DFT results

alpha-Al2O3, Ca_{Al} center, ground-state configuration in each charge state by DD-r²SCAN (remark: not checked against measurements) → relaxation volume (charge 0) 12.5 Å³
Cu2O [Pn-3m], Cl on O's site next to interstitial H, in its lowest form at each charge by HSEsol (remark: not checked against measurements) → relaxation volume (charge -1, Fermi level at the valence band top) -1.5 Å³, relaxation volume (charge -1, Fermi level at the conduction band bottom) -5.2 Å³
4H-SiC, C_{Si}–O_{C} center, ground-state configuration in each charge state by DD-r²SCAN (remark: not checked against measurements) → relaxation volume (charge 0) -7.8 Å³, slope of the formation energy with tensile biaxial strain in the (001) plane (charge 0) 129 meV/%, slope of the formation energy with tensile strain under uniaxial stress along [100] (charge 0, minimum over orientations) -14 meV/%, slope of the formation energy with tensile strain under uniaxial stress along [100] (charge 0, maximum over orientations) 182 meV/%
monoclinic ZrO2 [P21/c], Cl on O's site next to a vacancy of O, in the lowest form on its migration path by DFT (PBEsol) (remark: a rival form or path lies close; not checked against measurements) → relaxation volume (charge +1, Fermi level at the valence band top) 0.3 Å³, relaxation volume (charge +1, Fermi level at the conduction band bottom) 1.3 Å³
monoclinic HfO2 [P21/c], Zr on Hf's site, in its lowest form at each charge by DD-r²SCAN (remark: not checked against measurements) → relaxation volume (charge 0) 0.6 Å³, slope of the formation energy with tensile biaxial strain in the (001) plane (charge 0) -13 meV/%, slope of the formation energy with tensile strain under uniaxial stress along [100] (charge 0) -3 meV/%
C-type Y2O3, Vac_{O}–Vac_{O} center, ground-state configuration in each charge state by hybrid DFT (HSE06) (remark: not checked against measurements) → relaxation volume (charge +1, Fermi level at the valence band top) 1.7 Å³, relaxation volume (charge +1, Fermi level at the conduction band bottom) 6.4 Å³
β-Ga2O3 [C2/m], Vac_{Ga} center, ground-state configuration in each charge state by DFT (r2SCAN) (remark: not checked against measurements) → relaxation volume (charge -3, Fermi level at the valence band top) 4.1 Å³, relaxation volume (charge -3, Fermi level at the conduction band bottom) -17.5 Å³, slope of the formation energy with tensile biaxial strain in the (001) plane (charge -3, Fermi level at the valence band top) 17 meV/%, slope of the formation energy with tensile strain under uniaxial stress along [100] (charge -3, Fermi level at the valence band top) -83 meV/%
B2 AlNi, P_{Al} center by DFT (PBEsol) (remark: not checked against measurements) → relaxation volume -2.0 Å³, slope of the formation energy with tensile biaxial strain in the (001) plane 15 meV/%, slope of the formation energy with tensile strain under uniaxial stress along [100] 4 meV/%
InGaZnO4 [P2/m], Al on Ga's site next to N on O's site, with its cations ordered, in its lowest form at each charge by DFT (r2SCAN) (remark: not checked against measurements) → relaxation volume (charge +2, Fermi level at the valence band top) 9.7 Å³, relaxation volume (charge +2, Fermi level at the conduction band bottom) 16.0 Å³
beta-Si3N4 [P63/m], vanadium (V, which isn't a vacancy) on Si's site, in its lowest form at each charge by DFT (r2SCAN) (remark: not checked against measurements) → relaxation volume (charge +1, Fermi level at the valence band top) 4.0 Å³, relaxation volume (charge +1, Fermi level at the conduction band bottom) 6.4 Å³, slope of the formation energy with tensile biaxial strain in the (001) plane (charge +1, Fermi level at the valence band top) -82 meV/%, slope of the formation energy with tensile strain under uniaxial stress along [100] (charge +1, Fermi level at the valence band top, minimum over orientations) -40 meV/%, slope of the formation energy with tensile strain under uniaxial stress along [100] (charge +1, Fermi level at the valence band top, maximum over orientations) -15 meV/%
wurtzite GaN [P63mc], interstitial Fe, in its lowest form at each charge by DFT (r2SCAN) (remark: not checked against measurements) → relaxation volume (charge +3, Fermi level at the valence band top) 15.7 Å³, relaxation volume (charge +3, Fermi level at the conduction band bottom) 32.9 Å³, slope of the formation energy with tensile biaxial strain in the (001) plane (charge +3, Fermi level at the valence band top) -387 meV/%, slope of the formation energy with tensile strain under uniaxial stress along [100] (charge +3, Fermi level at the valence band top) -131 meV/%
MgO [Fm-3m], O_{i} center, ground-state configuration in each charge state by DD-r²SCAN (remark: not checked against measurements) → relaxation volume (charge +1, Fermi level at the valence band top) 13.1 Å³, relaxation volume (charge +1, Fermi level at the conduction band bottom) 23.5 Å³
anatase TiO2 [I41/amd], Al_{Ti}–Vac_{O} center, ground-state configuration in each charge state by DFT (r2SCAN) (remark: not checked against measurements) → relaxation volume (charge +2, Fermi level at the valence band top) 5.3 Å³, relaxation volume (charge +2, Fermi level at the conduction band bottom) 4.2 Å³
TiAl3 [I4/mmm], off-center H_Al, Al site (2b) in the TiAl3-type structure by DFT (r2SCAN) → relaxation volume (256-site supercell) -2.7 Å³, distance from the defect atom to the nearest Ti atom 1.97 Å, displacement of the H defect atom from the center of its site 1.20 Å, Bader charge of the H defect atom -0.70 e
ordered Hf0.5Zr0.5O2 [Pc], Ti_{Hf} center, ordered phase of the alloy, minimum-energy defect configuration at each q by hybrid DFT (HSE06) (remark: not checked against measurements) → relaxation volume (charge 0) -3.5 Å³, slope of the formation energy with tensile biaxial strain in the (001) plane (charge 0) 64 meV/%, slope of the formation energy with tensile strain under uniaxial stress along [100] (charge 0) 0 meV/%
CaF2 [Fm-3m], vacancy of F, in its lowest form at each charge by hybrid DFT (HSE06) (remark: not checked against measurements) → relaxation volume (charge 0) 1.1 Å³
diamond cubic Si, Ga_{Si}–Mn_{i} center, ground-state configuration in each charge state by DFT (r2SCAN) → relaxation volume (charge +1, Fermi level at the valence band top) 10.7 Å³, relaxation volume (charge +1, Fermi level at the conduction band bottom) 7.9 Å³, slope of the formation energy with tensile biaxial strain in the (001) plane (charge +1, Fermi level at the valence band top) -82 meV/%, slope of the formation energy with tensile strain under uniaxial stress along [110] (charge +1, Fermi level at the valence band top, minimum over orientations) -43 meV/%, slope of the formation energy with tensile strain under uniaxial stress along [110] (charge +1, Fermi level at the valence band top, maximum over orientations) -34 meV/%
B20 CoSi [P213], As on Si's site by DFT (PBEsol) (remark: a doubtful electronic state; not checked against measurements) → relaxation volume 2.8 Å³, slope of the formation energy with tensile biaxial strain in the (001) plane -52 meV/%, slope of the formation energy with tensile strain under uniaxial stress along [100] -19 meV/%
zinc-blende SiGe [F-43m], P on Si's site next to interstitial F, an ordered alloy, in its lowest form at each charge by DFT (r2SCAN) (remark: not checked against measurements) → relaxation volume (charge 0) 5.0 Å³, slope of the formation energy with tensile biaxial strain in the (001) plane (charge 0, minimum over orientations) -35 meV/%, slope of the formation energy with tensile biaxial strain in the (001) plane (charge 0, maximum over orientations) -33 meV/%, slope of the formation energy with tensile strain under uniaxial stress along [110] (charge 0, minimum over orientations) -28 meV/%, slope of the formation energy with tensile strain under uniaxial stress along [110] (charge 0, maximum over orientations) -5 meV/%
zinc-blende GaAs [F-43m], C on As's site next to a vacancy of As, in its lowest form at each charge by DD-r²SCAN → relaxation volume (charge 0) -34.7 Å³, slope of the formation energy with tensile biaxial strain in the (001) plane (charge 0, minimum over orientations) 126 meV/%, slope of the formation energy with tensile biaxial strain in the (001) plane (charge 0, maximum over orientations) 254 meV/%, slope of the formation energy with tensile strain under uniaxial stress along [110] (charge 0, minimum over orientations) 41 meV/%, slope of the formation energy with tensile strain under uniaxial stress along [110] (charge 0, maximum over orientations) 185 meV/%
Au [Fm-3m], O_{i} center, lowest-energy site, O coordinated by 4 Au by DFT (r2SCAN) (remark: rough, from a coarse k-mesh) → relaxation volume 14.0 Å³
bixbyite In2O3, Ir_{In} center, ground-state configuration in each charge state by DD-r²SCAN (remark: not checked against measurements) → relaxation volume (charge +1, Fermi level at the valence band top) -5.3 Å³, relaxation volume (charge +1, Fermi level at the conduction band bottom) 0.4 Å³
W [Im-3m], He_{i} center, lowest-energy site, He coordinated by 4 W by DFT (r2SCAN) (remark: rough, from a coarse k-mesh) → relaxation volume 5.5 Å³
wurtzite AlN, Mo_{Al} center, ground-state configuration in each charge state by DD-r²SCAN (remark: not checked against measurements) → relaxation volume (charge +1, Fermi level at the valence band top) 5.3 Å³, relaxation volume (charge +1, Fermi level at the conduction band bottom) 12.3 Å³, slope of the formation energy with tensile biaxial strain in the (001) plane (charge +1, Fermi level at the valence band top) -78 meV/%, slope of the formation energy with tensile strain under uniaxial stress along [100] (charge +1, Fermi level at the valence band top) -28 meV/%
Ru2Al3 [I4/mmm], Al vacancy, the 2a Al site by DFT (r2SCAN) → relaxation volume (245-site supercell) -2.6 Å³, distance from the vacant site to the nearest Ru atom 2.65 Å
HfSiO4 [I41/amd], P on Si's site next to interstitial H, in its lowest form at each charge by hybrid DFT (HSE06) (remark: not checked against measurements) → relaxation volume (charge -2, Fermi level at the valence band top) 7.5 Å³, relaxation volume (charge -2, Fermi level at the conduction band bottom) -0.4 Å³, slope of the formation energy with tensile biaxial strain in the (001) plane (charge -2, Fermi level at the valence band top) -4 meV/%, slope of the formation energy with tensile strain under uniaxial stress along [100] (charge -2, Fermi level at the valence band top, minimum over orientations) -15 meV/%, slope of the formation energy with tensile strain under uniaxial stress along [100] (charge -2, Fermi level at the valence band top, maximum over orientations) 11 meV/%
argutite (GeO2), As_{Ge}–F_{O} center, ground-state configuration in each charge state by DD-r²SCAN (remark: not checked against measurements) → relaxation volume (charge 0) 10.2 Å³, slope of the formation energy with tensile biaxial strain in the (001) plane (charge 0) -194 meV/%, slope of the formation energy with tensile strain under uniaxial stress along [100] (charge 0) -51 meV/%
cubic diamond (C), Mg_{C} center, ground-state configuration in each charge state by DFT (r2SCAN) → relaxation volume (charge -1, Fermi level at the valence band top) 11.0 Å³, relaxation volume (charge -1, Fermi level at the conduction band bottom) 10.2 Å³, slope of the formation energy with tensile biaxial strain in the (001) plane (charge -1, Fermi level at the valence band top) -555 meV/%, slope of the formation energy with tensile strain under uniaxial stress along [110] (charge -1, Fermi level at the valence band top, minimum over orientations) -301 meV/%, slope of the formation energy with tensile strain under uniaxial stress along [110] (charge -1, Fermi level at the valence band top, maximum over orientations) -247 meV/%
zinc blende InP, Vac_{P}–H_{i} center, ground-state configuration in each charge state by DFT (r2SCAN) → relaxation volume (charge +2, Fermi level at the valence band top) 12.4 Å³, relaxation volume (charge +2, Fermi level at the conduction band bottom) 39.8 Å³, slope of the formation energy with tensile biaxial strain in the (001) plane (charge +2, Fermi level at the valence band top) -48 meV/%, slope of the formation energy with tensile strain under uniaxial stress along [110] (charge +2, Fermi level at the valence band top, minimum over orientations) -28 meV/%, slope of the formation energy with tensile strain under uniaxial stress along [110] (charge +2, Fermi level at the valence band top, maximum over orientations) -20 meV/%
Ru [P63/mmc], In_{Ru} center by DFT (r2SCAN) → relaxation volume (216-site supercell) 6.1 Å³, distance from the defect atom to the nearest Ru atom 2.72 Å, Bader charge of the In defect atom 0.58 e
Nb [Im-3m], Mg_{Nb} center by DFT (r2SCAN) → relaxation volume (216-site supercell) 1.7 Å³, distance from the defect atom to the nearest Nb atom 2.93 Å, Bader charge of the Mg defect atom 1.50 e
Ta2N [P-31m], H_{i} center, additional low-energy H_i geometry, neighbours Ta ×6 and N ×2, nearest pristine-lattice Ta site at 2.14 Å by DFT (r2SCAN) (remark: rough, from a coarse k-mesh) → relaxation volume 1.0 Å³